Crystal, Space group, Method, Result, lab value
orthorhombic Y₃P₂Se, #71, r2SCAN, net magnetic moment μ 0.00 μB per atom, -
orthorhombic LuTeCl, #59, "r2SCAN, averaged at 300 K", direction-averaged hole mass 0.43 m0, -
rhombohedral RbEuS₂, #166, r2SCAN, formation enthalpy -1.83 eV per atom, -
Yb2SnGe2, P4/mbm, r2SCAN, net magnetic moment μ 0.00 μB per atom, -
tetragonal hydrogen iodide (HI), #86, r2SCAN+rVV10, ρ 3.76 g/cm3; E_coh 1.88 eV per atom, HI (phase not stated): density = 3.58 g/cm³ (corrected to 0 K)
tetragonal chromium(II) bromide (CrBr₂), #136, r2SCAN+rVV10, mean atomic volume 27.0 Å³ per atom, -
rhombohedral YAuS₂, #166, r2SCAN, formation enthalpy -1.50 eV per atom, -
monoclinic barium chlorite (Ba(ClO₂)₂), #12, r2SCAN, net magnetic moment μ 0.00 μB per atom, -
triclinic HZO (HfZrO₄), #2, r2SCAN, ρ 7.92 g/cm3; E_hull (compound itself excluded from the hull) 0 meV/atom; E_coh 7.67 eV per atom, -
orthorhombic Pb₂FeVO₆, #38, r2SCAN+U, ρ 8.05 g/cm3, -
beta-zinc molybdate, -, LDA, ε(0) 20.1, "ZnMoO4 (P-1): static permittivity = 8.67 (ceramic, microwave frequency)"
trigonal In₂GeSiO₆, #149, HSE06, calculated min. direct gap 3.87 eV; ρ 5.07 g/cm3, -
tetragonal Li₂Pt₂B, #127, r2SCAN, mean atomic volume 13.6 Å³ per atom, -
KBr4Cl, Cmcm, r2SCAN+rVV10, calculated band-gap energy 1.85 eV, -
orthorhombic LiMg₂Pd₃Sb₃, #44, r2SCAN, ρ 6.70 g/cm3; E_hull (compound itself excluded from the hull) 14 meV/atom; E_coh 3.41 eV per atom; density of states at the Fermi energy 0.41 per eV per atom, -
elpasolite-type (NH₄)₂NaGaF₆, -, r2SCAN, ρ 2.66 g/cm3; E_hull (compound itself excluded from the hull) -7 meV/atom; E_coh 3.71 eV per atom, -